Calculated properties

Within r2SCAN, an In atom (bonded to 5 O and 1 H; to 6 O without the defect; 1.80 Å from the defect) at an O vacancy holding two H (charge 0; as two H on metals; the missing O was bonded to 2 In, 1 Ga and 1 Zn; nearest metals In at 1.8 Å, Ga at 2.1 Å, Zn at 2.4 Å, In at 2.4 Å and In at 3.4 Å) in amorphous InGaZnO_x (In/Ga/Zn molar ratio 2/3/1) (remark: not checked against measurements; a learned potential made the glass; with the core hole its sign may differ) is found to have an initial-state In 1s binding energy relative to the average for indium in the defect-free film of 0.55 eV and an initial-state indium 1s core-electron binding energy minus that of the same atom without the defect of 0.39 eV. An In atom (bonded to 6 O; 3.75 Å from the defect) at an O vacancy holding two H (charge 0; as two H on metals; the missing O was bonded to 2 In and 1 Ga; nearest metals Ga at 1.8 Å, In at 2.1 Å, Zn at 3.0 Å, In at 3.2 Å and Zn at 3.4 Å) in amorphous In-Ga-Zn oxide (In:Ga:Zn = 5:1:6) was studied in r2SCAN (remark: not checked against measurements; a learned potential made the glass; includes a lasting rearrangement of the glass; with the core hole its sign may differ), where its initial-state In 1s binding energy relative to the average for indium in the defect-free film equals -0.21 eV and its initial-state indium 1s core-electron binding energy minus that of the same atom without the defect equals -0.42 eV. Within r2SCAN, an In atom (bonded to 5 O; 3.98 Å from the defect) at an O vacancy (charge +2; the missing O was bonded to 1 Ga and 2 Zn; nearest metals Zn at 1.9 Å, Zn at 2.0 Å, Ga at 2.2 Å, Zn at 3.3 Å and Ga at 3.5 Å) in InGaZnO4 in a low-density amorphous state at 5.24 g/cm³ (remark: not checked against measurements; a learned potential made the glass; without the cell's charged background, about 0.2 eV higher per unit of positive charge; with the core hole its sign may differ) is found to have an initial-state In 1s binding energy relative to the average for indium in the defect-free film of 0.18 eV and an initial-state indium 1s core-electron binding energy minus that of the same atom without the defect of 0.14 eV. Within r2SCAN, an In atom (neighbours O at 2.07, 2.09, 2.14, 2.18 and 2.28 Å; nearest metal Ga at 2.88 Å; 2.44 Å from the defect) at interstitial H (charge +1; as a hydroxyl; nearest metals Zn at 2.4 Å, Ga at 2.4 Å, In at 2.4 Å, Ga at 2.8 Å and In at 2.8 Å) in amorphous InGaZnO_x (In/Ga/Zn molar ratio 1/2/1) (remark: not checked against measurements; a learned potential made the glass; without the cell's charged background, about 0.2 eV higher per unit of positive charge; with the core hole its sign may differ) is found to have an initial-state In 1s binding energy relative to the average for indium in the defect-free film of 0.40 eV and an initial-state indium 1s core-electron binding energy minus that of the same atom without the defect of 0.35 eV. An In atom (bonded to 6 O; to 5 O without the defect; 2.66 Å from the defect) at interstitial H (charge +1; as a hydroxyl; nearest metals In at 2.5 Å, In at 2.7 Å, In at 2.7 Å, In at 2.9 Å and In at 3.2 Å) in a-InGaO (In:Ga = 3:1) was studied in r2SCAN (remark: not checked against measurements; a learned potential made the glass; without the cell's charged background, about 0.2 eV higher per unit of positive charge; with the core hole its sign may differ), where its initial-state In 1s binding energy relative to the average for indium in the defect-free film equals 0.35 eV and its initial-state indium 1s core-electron binding energy minus that of the same atom without the defect equals 0.37 eV. Within r2SCAN, an In atom (bonded to 6 O and 1 H; to 6 O without the defect; 2.01 Å from the defect) at interstitial H (charge -1; as H on metal; nearest metals Ga at 1.9 Å, In at 2.0 Å, Zn at 2.5 Å, In at 3.0 Å and In at 3.1 Å) in amorphous In-Ga-Zn oxide (In:Ga:Zn = 2:1:1) (remark: not checked against measurements; a learned potential made the glass; usually not the lowest form at this charge; without the cell's charged background, about 0.2 eV higher per unit of positive charge; with the core hole its sign may differ) is found to have an initial-state In 1s binding energy relative to the average for indium in the defect-free film of -0.01 eV and an initial-state indium 1s core-electron binding energy minus that of the same atom without the defect of -0.22 eV. An In atom (bonded to 5 O and 1 H; to 6 O without the defect; 2.25 Å from the defect) at an O vacancy holding one H (charge +1; as H on metal; the missing O was bonded to 3 In and 1 Ga; nearest metals In at 2.2 Å, In at 2.2 Å, In at 2.3 Å, Ga at 2.4 Å and In at 3.1 Å) in amorphous InGaZnO_x (In/Ga/Zn molar ratio 4/1/1) was studied in r2SCAN (remark: not checked against measurements; a learned potential made the glass; without the cell's charged background, about 0.2 eV higher per unit of positive charge; with the core hole its sign may differ), where its initial-state In 1s binding energy relative to the average for indium in the defect-free film equals 0.19 eV and its initial-state indium 1s core-electron binding energy minus that of the same atom without the defect equals 0.31 eV. An In atom (bonded to 6 O; 3.70 Å from the defect) at interstitial H (charge -1; as H on metal; nearest metals In at 1.8 Å, In at 2.1 Å, In at 2.8 Å, In at 2.8 Å and In at 2.8 Å) in amorphous InGaZnO_x (In/Ga/Zn molar ratio 10/1/1) was studied in r2SCAN (remark: not checked against measurements; a learned potential made the glass; usually not the lowest form at this charge; without the cell's charged background, about 0.2 eV higher per unit of positive charge; with the core hole its sign may differ), where its initial-state In 1s binding energy relative to the average for indium in the defect-free film equals -0.05 eV and its initial-state indium 1s core-electron binding energy minus that of the same atom without the defect equals 0.02 eV. An In atom (neighbours O at 2.03, 2.05, 2.15, 2.20 and 2.22 Å; nearest metal In at 3.12 Å; 2.31 Å from the defect) at an O vacancy (charge +2; the missing O was bonded to 4 In; nearest metals In at 1.9 Å, In at 2.3 Å, In at 2.6 Å, In at 2.8 Å and In at 3.0 Å) in amorphous form of In2O3 was studied in r2SCAN (remark: not checked against measurements; a learned potential made the glass; without the cell's charged background, about 0.2 eV higher per unit of positive charge; with the core hole its sign may differ), where its initial-state In 1s binding energy relative to the average for indium in the defect-free film equals 0.48 eV and its initial-state indium 1s core-electron binding energy minus that of the same atom without the defect equals 0.74 eV. Within r2SCAN, an In atom (bonded to 6 O; 3.37 Å from the defect) at interstitial H (charge +1; as a hydroxyl; nearest metals In at 2.3 Å, In at 2.5 Å, In at 2.6 Å, Ga at 2.6 Å and In at 3.2 Å) in amorphous InGaZnO_x (In/Ga/Zn molar ratio 5/1/3) (remark: not checked against measurements; a learned potential made the glass; without the cell's charged background, about 0.2 eV higher per unit of positive charge; with the core hole its sign may differ) is found to have an initial-state In 1s binding energy relative to the average for indium in the defect-free film of 0.07 eV and an initial-state indium 1s core-electron binding energy minus that of the same atom without the defect of 0.09 eV. An In atom (bonded to 5 O; 3.98 Å from the defect) at an O vacancy holding one H (charge -1; as H on metal; the missing O was bonded to 2 In and 1 Zn; nearest metals Ga at 1.1 Å, Zn at 1.8 Å, Zn at 2.0 Å, In at 3.3 Å and Zn at 3.4 Å) in amorphous InGaZnO_x (In/Ga/Zn molar ratio 3/1/1) was studied in r2SCAN (remark: not checked against measurements; a learned potential made the glass; it may ionize in a larger cell; metals trap two of the electrons, and in HSE06 such forms are almost never as stable as charge +1; without the cell's charged background, about 0.2 eV higher per unit of positive charge; with the core hole its sign may differ), where its initial-state In 1s binding energy relative to the average for indium in the defect-free film equals 0.34 eV and its initial-state indium 1s core-electron binding energy minus that of the same atom without the defect equals 0.02 eV. An In atom (bonded to 6 O; 3.26 Å from the defect) at interstitial H (charge -1; as H on metal; nearest metals Zn at 1.7 Å, In at 1.8 Å, In at 3.1 Å, Zn at 3.1 Å and In at 3.3 Å) in a-InZnO (In:Zn = 1:1) was studied in r2SCAN (remark: not checked against measurements; a learned potential made the glass; usually not the lowest form at this charge; includes a lasting rearrangement of the glass; without the cell's charged background, about 0.2 eV higher per unit of positive charge; with the core hole its sign may differ), where its initial-state In 1s binding energy relative to the average for indium in the defect-free film equals -0.48 eV and its initial-state indium 1s core-electron binding energy minus that of the same atom without the defect equals -0.29 eV. An In atom (bonded to 6 O; 3.85 Å from the defect) at interstitial H (charge -1; as a hydroxyl; nearest metals Zn at 2.4 Å, In at 2.6 Å, In at 2.6 Å, In at 3.0 Å and In at 3.0 Å) in amorphous InGaZnO_x (In/Ga/Zn molar ratio 4/2/3) was studied in r2SCAN (remark: not checked against measurements; a learned potential made the glass; it may ionize in a larger cell; metals trap two of the electrons, and in HSE06 such forms are almost never as stable as charge +1; includes a lasting rearrangement of the glass; without the cell's charged background, about 0.2 eV higher per unit of positive charge; with the core hole its sign may differ), where its initial-state In 1s binding energy relative to the average for indium in the defect-free film equals -0.40 eV and its initial-state indium 1s core-electron binding energy minus that of the same atom without the defect equals -0.16 eV. An In atom (bonded to 5 O; to 6 O without the defect; 3.63 Å from the defect) at interstitial H (charge -1; as a hydroxyl; nearest metals Zn at 2.2 Å, In at 2.4 Å, In at 2.6 Å, In at 2.7 Å and Ga at 3.0 Å) in amorphous InGaZnO_x (In/Ga/Zn molar ratio 3/1/2) was studied in r2SCAN (remark: not checked against measurements; a learned potential made the glass; metals trap two of the electrons, and in HSE06 such forms are almost never as stable as charge +1; without the cell's charged background, about 0.2 eV higher per unit of positive charge; with the core hole its sign may differ), where its initial-state In 1s binding energy relative to the average for indium in the defect-free film equals 0.02 eV and its initial-state indium 1s core-electron binding energy minus that of the same atom without the defect equals 0.10 eV. An In atom (bonded to 6 O; 3.59 Å from the defect) at interstitial H (charge -1; as H on metal; nearest metals Zn at 1.8 Å, In at 1.9 Å, Zn at 2.9 Å, Ga at 3.0 Å and Zn at 3.2 Å) in amorphous InGaZnO_x (In/Ga/Zn molar ratio 1/1/2) was studied in r2SCAN (remark: not checked against measurements; a learned potential made the glass; usually not the lowest form at this charge; without the cell's charged background, about 0.2 eV higher per unit of positive charge; with the core hole its sign may differ), where its initial-state In 1s binding energy relative to the average for indium in the defect-free film equals -0.19 eV and its initial-state indium 1s core-electron binding energy minus that of the same atom without the defect equals -0.14 eV. Within r2SCAN, an In atom (bonded to 5 O; 3.27 Å from the defect) at an O vacancy (charge +2; the missing O was bonded to 3 In and 1 Zn; nearest metals In at 2.3 Å, Zn at 2.5 Å, In at 2.7 Å, In at 3.2 Å and In at 3.3 Å) in amorphous In-Zn oxide (In:Zn = 1:2) (remark: not checked against measurements; a learned potential made the glass; without the cell's charged background, about 0.2 eV higher per unit of positive charge; with the core hole its sign may differ) is found to have an initial-state In 1s binding energy relative to the average for indium in the defect-free film of 0.16 eV and an initial-state indium 1s core-electron binding energy minus that of the same atom without the defect of 0.15 eV. Within r2SCAN, an In atom (bonded to 5 O; 3.54 Å from the defect) at an O vacancy (charge +2; the missing O was bonded to 1 In and 2 Ga; nearest metals Ga at 2.1 Å, In at 2.4 Å, Ga at 2.6 Å, In at 3.3 Å and In at 3.3 Å) in a-InGaO (In:Ga = 2:1) (remark: not checked against measurements; a learned potential made the glass; without the cell's charged background, about 0.2 eV higher per unit of positive charge; with the core hole its sign may differ) is found to have an initial-state In 1s binding energy relative to the average for indium in the defect-free film of -0.11 eV and an initial-state indium 1s core-electron binding energy minus that of the same atom without the defect of 0.04 eV. An In atom (bonded to 5 O; 2.67 Å from the defect) at interstitial H (charge +1; as a hydroxyl; nearest metals Ga at 2.4 Å, In at 2.7 Å, Ga at 2.8 Å, In at 2.9 Å and In at 3.1 Å) in amorphous In-Ga oxide (In:Ga = 1:1) was studied in r2SCAN (remark: not checked against measurements; a learned potential made the glass; includes a lasting rearrangement of the glass; without the cell's charged background, about 0.2 eV higher per unit of positive charge; with the core hole its sign may differ), where its initial-state In 1s binding energy relative to the average for indium in the defect-free film equals 0.57 eV and its initial-state indium 1s core-electron binding energy minus that of the same atom without the defect equals 0.33 eV. An In atom (bonded to 6 O; 3.87 Å from the defect) at an O vacancy holding two H (charge 0; as two H on metals; the missing O was bonded to 1 Ga and 3 Zn; nearest metals Ga at 1.8 Å, Zn at 2.0 Å, Zn at 2.2 Å, Zn at 2.2 Å and Ga at 3.0 Å) in amorphous InGaZnO_x (In/Ga/Zn molar ratio 1/3/2) was studied in r2SCAN (remark: not checked against measurements; a learned potential made the glass; with the core hole its sign may differ), where its initial-state In 1s binding energy relative to the average for indium in the defect-free film equals 0.32 eV and its initial-state indium 1s core-electron binding energy minus that of the same atom without the defect equals 0.23 eV. An In atom (bonded to 5 O and 1 H; to 6 O without the defect; 1.99 Å from the defect) at an O vacancy holding one H (charge +1; as H on metal; the missing O was bonded to 4 In and 1 Zn; nearest metals Zn at 1.9 Å, In at 2.4 Å, In at 2.6 Å, In at 2.8 Å and In at 2.8 Å) in a-InZnO (In:Zn = 5:1) was studied in r2SCAN (remark: not checked against measurements; a learned potential made the glass; without the cell's charged background, about 0.2 eV higher per unit of positive charge; with the core hole its sign may differ), where its initial-state In 1s binding energy relative to the average for indium in the defect-free film equals 0.22 eV and its initial-state indium 1s core-electron binding energy minus that of the same atom without the defect equals 0.32 eV. Within r2SCAN, an In atom (bonded to 5 O; 3.28 Å from the defect) at interstitial H (charge -1; as H on metal; nearest metals Ga at 1.6 Å, Ga at 1.7 Å, Ga at 2.9 Å, Ga at 3.1 Å and Ga at 3.2 Å) in amorphous InGaZnO_x (In/Ga/Zn molar ratio 1/4/1) (remark: not checked against measurements; a learned potential made the glass; usually not the lowest form at this charge; without the cell's charged background, about 0.2 eV higher per unit of positive charge; with the core hole its sign may differ) is found to have an initial-state In 1s binding energy relative to the average for indium in the defect-free film of 0.34 eV and an initial-state indium 1s core-electron binding energy minus that of the same atom without the defect of 0.01 eV.